Calculated properties

PBE+D3(BJ) run on WMoS2Se2 (#8), +1.5% biaxial strain in the (100) plane (remark: doubtful) finished: electron effective mass m* = 0.75 m_e